First-principles data

crystal	space group	functional	result
Ba₂PbTe₃	No. 71	r2SCAN+rVV10	electron effective mass me* along the b direction 0.075 m0; conduction-band effective mass along a 1.4 m0; electron effective mass along the c axis 16 m0
SrPdGa₄	No. 51	DFT-r2SCAN	theoretical energy band gap 0.00 eV